| Compound | Space group | System | Method | Remark | Result |
|---|---|---|---|---|---|
| orthorhombic ordered Cs₀.₇₅Na₀.₂₅Se | Immm | - | HSE06 | - | computed lowest direct band-gap energy E_dir 2.014 eV |
| tetragonal La₂CrAlO₆ | P4/mmm | - | mTASK | not the ground state | electron band mass 0.60 m₀ |
| tetragonal dinickel germanide | P4/nmm | (001) in-plane biaxial strain of -1% | PBEsol | - | E_strain 2.195 meV per atom; half-trace of the in-plane stress tensor (compression negative) -2.919 GPa |
| TaCoSn | P-62m | - | PET-OMat-S (machine-learned potential) | - | bulk elastic modulus 170 GPa |